Calculated properties

PBE0-D3(BJ)//ωB97X-D3(BJ) predicts that gaseous SeH(NEt2) (name: (diethylamido)hydridoselenium) (remark: not checked against measurements; the ion is at best metastable) has an adiabatic ionization energy of 7.33 eV. B2GP-PLYP-D3(BJ)//ωB97X-D3(BJ) predicts that gaseous NbCl4(NEtMe) (name: tetrachloro(ethylmethylamido)niobium) (remark: not checked against measurements; the ion is at best metastable) has an adiabatic ionization energy of 8.43 eV. PBE0-D3(BJ)//ωB97X-D3(BJ) predicts that gaseous Mn(CF3)(CO)4 (name: tetracarbonyl(trifluoromethyl)manganese) (remark: not checked against measurements; a ground state's spin is unsure) has an adiabatic ionization energy of 8.53 eV. ωB97M-V//ωB97X-D3(BJ) gives gaseous Zr(vinyl)(NMe2)2 (name: bis(dimethylamido)(vinyl)zirconium) (remark: not checked against measurements) an adiabatic ionization energy of 5.33 eV. ωB97M-V//ωB97X-D3(BJ) gives gaseous Cr(C2H4)(CO)5 (name: pentacarbonyl(ethylene)chromium) (remark: not checked against measurements; far from the other functionals; the double hybrid and the other functionals disagree) an adiabatic ionization energy of 7.19 eV.